crystal, symmetry, case, method, remark, result
cleavage of AlCl3* into AlCl2* and Cl* on CoAl(110) with Al/Co termination and 6.6 preadsorbed Cl per nm², -, 0.91 nm² of surface per periodic cell, r²SCAN+rVV10//rev-vdW-DF2, "the same calculation in rev-vdW-DF2 missed its lab check on clean surfaces' barriers; the energy of spin polarization is rev-vdW-DF2's; the layer rearranges into a higher form than its reference, and a lower one may exist; an adsorbed state may be short-lived; the saddle has no imaginary mode on a rigid slab; the slab's lower magnetic state isn't used", E_a from the adsorbed reactant 0.75 eV
"SiF4* ⟶ SiF3* + F* on a 15.3 nm⁻² Si-precovered, Si-terminated IrSi(011) surface (b < a < c)", -, 1.57 nm² of surface per periodic cell, r²SCAN+rVV10//rev-vdW-DF2, the same calculation in rev-vdW-DF2 missed its lab check on clean surfaces' barriers; the surface itself rearranges; the layer is metastable; DFT didn't follow the whole path, E_a from the adsorbed reactant 0.70 eV; reverse activation barrier from the separately adsorbed products 2.00 eV; transition-state energy relative to the gas-phase reactant 0.41 eV
2H-MoS2, P63/mmc, "F on S's site next to N on S's site, 2H polytype, at the measured lattice, charge -1, Cs symmetry, local vibrational mode: the 4th highest of 5, in a phonon gap", r²SCAN, -, fraction of the mode's kinetic energy localized on the defect's F atom 0.21; fractional contribution to the mode kinetic energy from a Mo neighbour 1.98 Å away from the N of the defect 0.18; fractional contribution to the mode kinetic energy from a Mo neighbour 1.99 Å away from the N of the defect 0.17; fractional contribution to the mode kinetic energy from a Mo neighbour 1.96 Å away from the N of the defect 0.13; fraction of the mode's kinetic energy localized on the defect's N atom 0.03; polar angle θ of the displacement relative to c (defect F) 87 °
amorphous oxide of In and Zn in the atomic ratio 1:2, -, "H atom (neighbours Zn at 1.67 Å (which has 3 O), Zn at 1.70 Å (4 O); nearest O at 2.46 and 2.54 Å) at an O vacancy holding one H (charge -1; as H on metal; the missing O was bonded to 4 Zn; nearest metals Zn at 1.6 Å, Zn at 1.6 Å, Zn at 1.8 Å, Zn at 2.1 Å and Zn at 3.3 Å)", HSE06 on r²SCAN geometries, "such values missed their lab check, which had only other elements; a learned potential made the glass; it may ionize in a larger cell; metals trap two of the electrons, and in HSE06 such forms are almost never as stable as charge +1; the sign means little, as η is near 1", ²H quadrupole coupling constant C_Q -0.043 MHz; electric field gradient asymmetry parameter 0.90
α-quartz SiO2, #154, "Sn_Si–S_O center, spin-polarized, total moment 0 μB at charge state +2 and 1 μB at charge state +1, not the lowest-energy structure but a metastable one at charge state +2", DD-r²SCAN, "it has rearranged away from the named sites; one charge is never the lowest (negative U); a lower electronic state was found; one vibration describes it poorly; the carrier changes its orbital on the way; such barriers missed their lab check, and real ones can be far lower", "Marcus-theory energy barrier to electron capture, initial charge +2 1.90 eV; E_b,p (classical, CC diagram, q = +1 before capture) 0.60 eV; hole capture barrier from Marcus theory (initial charge state +1) 0.20 eV"
"layer of adsorbed 2,4-pentanedionate on the Al-terminated (10-11) facet of Ni2Al3", -, "1.93 nm² cell, acac: acetylacetonate", r²SCAN+rVV10//rev-vdW-DF2, "not checked against measurements; the surface itself rearranges; at best metastable in rev-vdW-DF2; a forced packing, past saturation", "adsorbate formation energy, averaged over all adsorbates at 4.7/nm², with respect to CH4(g), H2O(g) and H2(g) 4.42 eV"
HfZrO4, #7, "Rh_Hf, spin-polarized, total moment 1 μB at charge state -2 and 0 μB at charge state -3, not the lowest-energy structure but a metastable one at charge state -2", DD-r²SCAN, such values missed their lab check, "Franck–Condon energy E_FC in final charge state -2, from the ground-state geometry of initial charge state -3 1.19 eV; HR factor, q = -2, starting at the q = -3 geometry 35; effective phonon frequency ħΩ for charge state -2 in the -2/-3 configuration coordinate diagram 29 meV; Franck–Condon energy E_FC in final charge state -3, from the ground-state geometry of initial charge state -2 1.21 eV; HR factor, q = -3, starting at the q = -2 geometry 36; effective phonon frequency ħΩ for charge state -3 in the -2/-3 configuration coordinate diagram 28 meV"
hydrogen adatom on CO-precovered ruthenium (10-15) (8.9 × 10¹⁴ CO per cm²), -, 1.35 nm² of surface per periodic cell, rev-vdW-DF2, the search may have missed a lower arrangement of the layer, nearest-neighbour H_ads–Ru_surf distance 1.84 Å